DFT results

Compound	Case	Functional	Remark	Result
acid hydrolysis of the Si–C bond in SiF₃-CH₂SiH₃ (a cluster model of SiC or SiCO) by H₃O⁺ in aqueous solution	3 additional explicit H₂O, etchant at 1 mol L⁻¹, associative reaction path	ωB97M-V/SMD//B3LYP-D4	this method missed its lab check; the vibrations don't confirm a saddle; probably too high, as the hydronium must stay beside the bond	electronic energy of the first saddle point (Si–O bond formation) measured from the separated reactants -5.7 kJ/mol
hydrolytic Si–O cleavage facilitated by aqueous ethylenediamine in a SiF₃-OSiH₃ cluster representing SiO₂	3 additional explicit H₂O, etchant at 1 mol L⁻¹, associative reaction path	ωB97M-V/SMD//B3LYP-D4	this method missed its lab check; no saddle was found, so a constrained structure stands in for it	ΔEel(separated reactants → TS1, Si–O formation + H transfer) -24.4 kJ/mol
the aqueous cleavage of the Si-O bond of SiF3-OSi(OH)3 (a cluster model of SiO2) by water (helped by H2SO4)	3 further explicit waters, etchant at 1 mol/L, its parts already together, associative path	ωB97M-V/SMD//B3LYP-D4	this method missed its lab check; no saddle was found, so a constrained structure stands in for it	electronic energy of the first saddle point (Si–O bond formation) measured from the separated reactants -35.7 kJ/mol
Ge-Ge scission by H2O(l) (Ge model cluster: Ge(GeH₃)₂(OH)-GeH₃)	3 additional explicit water molecules, pure water, direct pathway without an adduct	ωB97M-V/SMD//B3LYP-D4	this method missed its lab check; no saddle was found, so a constrained structure stands in for it	electronic energy of the first transition state relative to the separated reactants (Ge-O forms and Ge-Ge breaks) 97.8 kJ/mol
the aqueous cleavage of the Ti-N bond of Ti(OOH)(OH)2-NHTi(OH)3 (a cluster model of titanium nitride in peroxide) by HO2⁻ (keeping its O-O bond)	3 further explicit waters, etchant at 1 mol/L, a path on which the metal first binds the new group	ωB97M-V/SMD//B3LYP-D4	this method missed its lab check; no saddle was found, so a constrained structure stands in for it; includes the metal's uptake of water; the metal may hold too few waters; forms with a further bridge, which can be much lower, were left out	electronic energy of the first saddle point (Ti–O bond formation) measured from the separated reactants -114.3 kJ/mol
aqueous cleavage of the Si-O bond of SiH-O at a corner of the cage Si4O6, whose other corners bear H (a cluster model of hydrogen silsesquioxane) by water	microsolvated by 3 additional waters, in pure water, associative channel	ωB97M-V/SMD//B3LYP-D4	this method missed its lab check; no saddle was found, so a constrained structure stands in for it	electronic energy of the first saddle point (Si–O bond formation) measured from the separated reactants -15.1 kJ/mol
aqueous cleavage of the Si-O bond of SiH-O at a corner of the cage Si4O6, whose other corners bear H (a cluster model of hydrogen silsesquioxane) by F⁻	3 additional explicit H₂O, etchant at 1 mol L⁻¹, associative reaction path	ωB97M-V/SMD//B3LYP-D4	this method missed its lab check; no saddle was found, so a constrained structure stands in for it	electronic energy of the first saddle point (Si–F bond formation) measured from the separated reactants -24.3 kJ/mol
the aqueous oxidation of the Si-Si bond of SiF2-Si on an edge of a ten-atom cage cut from silicon and capped with H, as on a (100) face (a cluster model of silicon) by HO2⁻	3 further explicit waters, etchant at 1 mol/L, multistep oxidation	ωB97M-V/SMD//B3LYP-D4	this method missed its lab check; no saddle was found, so a constrained structure stands in for it	electronic energy of the first saddle point (Si–O bond formation) measured from the separated reactants -36.5 kJ/mol
cleavage of the Ge–O bond by aqueous HF₂⁻ in the GeCl₃-OGeH₃ cluster model of GeO₂	3 additional explicit H₂O, etchant at 1 mol L⁻¹, associative reaction path	ωB97M-V/SMD//B3LYP-D4	this method missed its lab check; no saddle was found, so a constrained structure stands in for it	electronic energy of the first saddle point (Ge–F bond formation) measured from the separated reactants -17.0 kJ/mol
Ge–Si bond oxidation by peracetic acid in water (Ge(SiH₃)₂(OH)–SiH₃ cluster model of SiGe)	with 3 extra water molecules treated explicitly, 1 mol L⁻¹ etchant, oxidation via a multistep mechanism	ωB97M-V/SMD//B3LYP-D4	this method missed its lab check; the vibrations don't confirm a saddle	electronic energy of the first saddle point (Si–O bond formation) measured from the separated reactants 9.3 kJ/mol
cleavage of the Si–Ge bond by aqueous HF₂⁻ in the SiH₂F-GeH₃ cluster model of SiGe	3 additional explicit H₂O, etchant at 1 mol L⁻¹, associative reaction path	ωB97M-V/SMD//B3LYP-D4	this method missed its lab check; no saddle was found, so a constrained structure stands in for it	electronic energy of the first saddle point (Si–F bond formation) measured from the separated reactants -20.0 kJ/mol
Si(SiH₃)₃-Br + HF₂⁻ (Si-Br cleavage in water, cluster model of halogen-etched Si)	3 additional explicit H₂O, etchant at 1 mol L⁻¹, associative reaction path	ωB97M-V/SMD//B3LYP-D4	this method missed its lab check; no saddle was found, so a constrained structure stands in for it	electronic energy of the first saddle point (Si–F bond formation) measured from the separated reactants -27.5 kJ/mol; ΔE_elec of the Si–Br bond-breaking transition state TS2 vs. separated reactants -21.3 kJ/mol